First-principles data

Crystal, Space group, Functional, Remark, Heat of formation [eV per atom]
ordered In₀.₅Ga₀.₅S₀.₅Se₀.₅, "C2/m, #12", SCAN+rVV10, doubtful: it includes the strain energy of another functional's geometry, -0.58